First-principles data

With HSE06 on r2SCAN geometries, we obtain for an O atom (bonded to 3 Ga at 1.85 to 2.07 Å) in amorphous Ga-Zn oxide (Ga:Zn = 5:1) (defect-free, quenched sample 6) (remark: such values missed their lab check; a learned potential made the glass) a C_Q (e²qQ/h) of ¹⁷O of 5.23 MHz.
Calculations on an O atom (bonded to 2 In and 2 Ga; 3.32 Å from the defect) at interstitial H (charge +1; as a hydroxyl; nearest metals Zn at 2.5 Å, Ga at 2.6 Å, In at 2.6 Å, Ga at 2.8 Å and Ga at 2.8 Å) in amorphous oxide with a metal composition of In:Ga:Zn = 1:4:1 with r2SCAN (remark: such values missed their lab check; a learned potential made the glass; includes a lasting rearrangement of the glass) yield a C_Q (e²qQ/h) of ¹⁷O of 1.27 MHz and an EFG asymmetry parameter η of 0.73.
With HSE06 on r2SCAN geometries, we obtain for an O atom (bonded to 3 In and 1 Zn at 1.99 to 2.37 Å) (the higher in coupling of 2 such) in In-Zn-O in the amorphous phase (In:Zn at. ratio 5:1) (quenched, defect-free, sample ID 6) (remark: such values missed their lab check; a learned potential made the glass; the sign means little, as η is near 1) a C_Q (e²qQ/h) of ¹⁷O of -3.42 MHz.
With r2SCAN, we obtain for an O atom (bonded to 3 Ga at 1.85 to 1.88 Å) in amorphous In-Ga oxide (In:Ga = 1:2) (defect-free, quenched sample 8) (remark: such values missed their lab check; a learned potential made the glass) a C_Q (e²qQ/h) of ¹⁷O of 6.72 MHz and an EFG asymmetry parameter η of 0.29.